Computed values

formula & symmetry & system & functional & result \\
\hline
ReRuOs & No. 40 & - & time-dependent LDA & main peak position of the TDDFT energy-loss function 30.2 eV \\
Ca$_7$Ti$_6$Nb$_2$O$_{24}$ & No. 155 & gap: G0W0 & the Bethe-Salpeter equation (on r2SCAN's bands) & S$_1$ exciton binding energy (BSE) 0.447 eV; E(S$_1$) − E(T$_1$) 49.3 meV \\
Sc$_2$ReCu & No. 225 & - & DFT-r2SCAN & formation energy per atom -0.11 eV atom⁻¹ \\
Cr$_9$C$_7$N$_2$ (332) surface & No. 71 & - & DFT-r2SCAN & electron work function 4.35 eV \\
Ca$_2$IrO$_4$ & No. 189 & - & Meep, on r2SCAN & extinction ratio of the wire grid at 365 nm 4.5 dB; wire-grid transmission for the passed polarisation at 365 nm 85 % \\
Na$_3$Al$_3$W$_2$O$_{12}$ & No. 230 & - & DFT-HSE06 & calculated lowest direct bandgap 4.62 eV; calculated E$_g$^SOC 4.57 eV \\
TaSiAs & No. 129 & - & DFT-r2SCAN & mass per unit volume 9.77 g/cm^3; energy relative to competing phases -48 meV/atom; cohesive energy of the solid 5.71 eV atom⁻¹; DOS at the Fermi level 0.24 per eV per atom \\
Y$_{15}$Bi$_4$Mg$_5$AsSe$_{15}$ & No. 166 & - & r2SCAN+rVV10 & hyperbolic bandwidth 0.00 eV; chroma in the L*a*b* color space 16; L* 43; a* value 6; CIELAB yellow-blue coordinate b* -15; minimum plasma frequency over polarization directions 2.84 eV \\
Li$_2$VO$_2$Cl & No. 12 & - & r2SCAN+U & net spin moment 0.00 μB/atom \\
LuBiS3 & Pnma & (100) surface & DFT-r2SCAN & γ$_{surf}$ 0.58 J/m² \\
La12Ni5Bi & Immm & - & DFT-r2SCAN & formation energy per atom -0.32 eV atom⁻¹ \\
pyrite-type CdS$_2$ & No. 205 & temperature: 300 & Boltzmann equation in PET-MAD, on a structure that the potential relaxed and DFT didn't & wave-like tunneling fraction of κ$_L$ at 300 K from the Boltzmann transport equation with a machine learning potential 5.76 %; relative contribution of four-phonon processes to the scattering of heat-carrying modes at 300 K, from the Boltzmann transport equation with a machine-learned potential 8.2 %; mean free path above which phonons carry half of the heat at 300 K (Boltzmann transport, machine-learned potential) 57.0 nm; 300 K lattice thermal conductivity (LTC) along a from the Peierls–Boltzmann equation using a machine-learned potential 2.97 W/m·K; b-axis lattice thermal conductivity at 300 K (machine-learned interatomic potential, phonon BTE) 2.97 W/m·K; lattice thermal conductivity along [001] at 300 K obtained by solving the BTE with MLIP force constants 2.97 W/m·K \\
Cs$_2$SnO$_3$ (cesium stannate) & No. 12 & - & DD-RSH-CAM with spin-orbit coupling & offset of the lowest direct gap above the band gap calculated with DD-RSH-CAM 0.00 eV \\
CuNbMoTe$_4$ & No. 57 & temperature: 600, bands: hse06, carriers: holes, doping: 19 & r2SCAN's bands fitted to HSE06's (with spin-orbit coupling) & input bandgap (HSE06+SOC) 0.57 eV \\
Cu2GaAlS4 & I-4 & - & DFT-r2SCAN & formation energy per atom -0.84 eV atom⁻¹ \\
Si$_3$As$_4$O$_{12}$ & No. 220 & - & r2SCAN+rVV10 & formation energy per atom -2.08 eV atom⁻¹ \\